Simulation summary

## (111)-oriented TiN with one NH on every N site of the next growth layer, Ti atom (in I3Ti; bonded to 3 I, and to 3 N of the surface) of the adsorbed product of the step N-H* + TiI4 → N-TiI3* + HI, coverage 1.08 per nm²
PBEsol ΔSCF on r2SCAN+rVV10 geometries results
remark: not checked against measurements; an idealized termination; the product may have lower forms; less sure for a transition metal in a compound
core-level Ti 2p3/2 binding-energy shift (relative to Ti bonded to 4 I in gaseous titanium tetraiodide, after adding the adsorbate-free surface's work function): -4.97 eV

## clean anatase-TiO2(101) slab, Ti atom (in C9H21O3Ti; bonded to 3 O, and to 2 O of the surface) of the adsorbed product of the step Ti(OiPr)4 → Ti(OiPr)3* + OiPr*, coverage 0.86 per nm²
HSE06 ΔSCF on r2SCAN+rVV10 geometries results
remark: its lab check passed, but had no case like this; the product may have lower forms; less sure for a transition metal in a compound
ΔBE(Ti 2p3/2) vs. the substrate peak: -0.10 eV

## pristine C54 TiSi2(001), surface Ti atom (bonded to 6 Si, and to C of the adsorbate; 0.1 Å below the adsorbate-free surface's top heavy atom; one of 2 alike) beside reacted CF (split into C (on Si and Ti) and F (on Ti)), coverage 0.64 per nm²
r2SCAN ΔSCF on r2SCAN+rVV10 geometries results
remark: its lab check passed, but had no case like this; the thin slab distorts; the surface is metastable, as it has a lower form; other products may be lower
ΔBE(Ti 2p3/2) vs. the substrate peak: 0.48 eV
Ti 2p3/2 CLS in the initial-state approximation, relative to the substrate peak: 0.81 eV
final-state relaxation term in BE(Ti 2p3/2) − BE(substrate Ti 2p3/2): -0.33 eV